Calculated properties

ReTeS in F4̄3m, #216 by r2SCAN => principal component of the electric field gradient at the rhenium site -3.11 ×10²¹ V/m², EFG asymmetry (Re) 0.00, unsigned quadrupole coupling constant (QCC) of Re 146 MHz, position of the highest-frequency peak in the rhenium NQR spectrum 43.7 MHz, principal component of the electric field gradient at the tellurium site -16.8 ×10²¹ V/m², EFG asymmetry (Te) 0.00